{"formula": "Zr3Ti2Si3", "sg": "Cmcm", "case": "+0.5% biaxial strain in the (100) plane", "xc": "r2SCAN", "volume [Å³/atom]": 18.0}